{"formula": "Ni6SiS2", "sg": "I4mm", "case": "Al substituting for Si, 1 in 4", "xc": "r²SCAN", "electronic density of states near the Fermi level (within about 0.4 eV) [states/eV per atom]": 0.600}
{"formula": "PtCoMn4", "sg": "P21/m", "xc": "PET-OMat-S (machine-learned potential)", "Hill-averaged shear modulus GH [GPa]": 71.64, "Hill-averaged Young's modulus [GPa]": 175.6, "highest Gamma-point phonon wavenumber of the calculated cell [cm⁻¹]": 250.0, "Poisson's ratio (Voigt–Reuss–Hill average)": 0.226, "longitudinal wave velocity of the polycrystalline aggregate [km s⁻¹]": 4.393, "polycrystalline transverse sound velocity [km s⁻¹]": 2.615}
{"formula": "CaZn", "sg": "Pm-3m", "xc": "PBEsol", "electronic density of states near the Fermi level (within about 0.2 eV) [states/eV per atom]": 0.662, "average electron speed at the Fermi level [10⁵ m/s]": 6.169}
{"formula": "Nb₁₄FePt", "sg": "P4/mmm", "case": "neutral V_{Nb} defect (site 2 of 5), 32-atom cell", "xc": "BEEF-vdW", "electronic density of states near the Fermi level (within about 0.4 eV) [states/eV per atom]": 0.977, "spin polarization near the Fermi level [%]": -0.01, "net magnetic moment of the simulation cell (spin only) [μB]": 2.52, "maximum local spin moment [μB]": 1.712}
{"formula": "HfNb₂Mo₃", "sg": "P4/mmm", "case": "Mn_{Nb} defect, 1 in 8", "xc": "r2SCAN-L", "electronic density of states near the Fermi level (within about 0.4 eV) [states/eV per atom]": 0.970}
{"formula": "MgIn₁₂Sn₃", "sg": "P4/mmm", "case": "neutral V_{In} defect (site 2 of 5), 32-atom cell, from the pure elements", "xc": "r2SCAN+rVV10", "remark": "doubtful: it includes the strain energy of another functional's geometry", "formation energy [eV]": 0.57}
{"formula": "Sr3P2", "sg": "P-3m1", "case": "neutral Xe interstitial, 30-atom cell, P-rich", "xc": "HSE06", "remark": "doubtful: it includes the strain energy of another functional's geometry", "formation energy [eV]": 2.82}
{"formula": "TaSn₄S₆Se₄", "sg": "P3m1", "case": "N_{S} defect (site 6 of 6), 1 in 18", "xc": "HSEsol", "electronic density of states near the Fermi level (within about 0.4 eV) [states/eV per atom]": 0.240}
{"formula": "Cd₂HgS₂Se (100) surface", "sg": "Cmc2₁", "case": "18.9 Å film", "xc": "vdW-DF3-opt2", "CBM depth below vacuum [eV]": 5.09}
{"formula": "fluorite-type NiSi₂", "case": "W_{Ni} defect, 1 in 16", "xc": "PBEsol", "remark": "doubtful", "electronic density of states near the Fermi level (within about 0.4 eV) [states/eV per atom]": 0.315}
{"formula": "FrLiMgTe2", "sg": "I-4m2", "case": "(100) surface, 6.9 Å film", "xc": "r²SCAN", "remark": "doubtful: the cells may differ in a second way, such as a distortion that only some of them made, so their differences needn't come from the stated change", "E_vac − E_VBM [eV]": 4.39}
{"formula": "Sc₄Ge₂O (100) surface", "sg": "I4/mmm", "case": "6.2 Å film", "xc": "HSE06", "electronic density of states near the Fermi level (within about 0.2 eV) [states/eV per atom]": 0.552}
{"formula": "La4Y4Sc", "sg": "I4/mmm", "case": "(101) surface, 9.1 Å film", "xc": "PBEsol", "electron work function [eV]": 3.04}
{"formula": "Pd₄Au₃Al", "sg": "I4/mmm", "case": "neutral V_{Au} defect (next to 4 Au and 8 Pd), 32-atom cell, from the pure elements", "xc": "optB88-vdW", "remark": "doubtful: it includes the strain energy of another functional's geometry", "formation energy [eV]": 1.24}
{"formula": "ordered Ta₀.₅Nb₀.₅As₀.₁₂₅P₀.₈₇₅", "sg": "Cm", "case": "Hf_{Ta} defect (site 2 of 4), 1 in 8", "xc": "r2SCAN-L", "remark": "doubtful: it includes the strain energy of another functional's geometry", "substitution energy E_sub [eV]": -0.42}
{"formula": "K₄H₂ClBr", "sg": "P2/m", "case": "neutral V_{Br} defect, 32-atom cell", "xc": "LDA", "remark": "doubtful", "net magnetic moment of the simulation cell (spin only) [μB]": 0.000, "maximum local spin moment [μB]": 0.000}